Task: estimate the r²SCAN+rVV10 result for the reaction Zn(C2H5)2(g) → ZnC2H5* + C2H5* (dissociative adsorption; ZnC2H5 goes to the Sb atom and C2H5 to the In atom) at two bonded surface atoms (bare In and bare Sb) on clean InSb(110) (1.80 nm² cell).
Answer: transition-state interatomic distance of the Zn–Sb bond made in the reaction 2.66 Å, transition-state interatomic distance of the C–In bond made in the reaction 2.31 Å, TS bond length of the Zn–C bond that is cleaved 2.49 Å and lower limit of the transition-state imaginary frequency 63 cm-1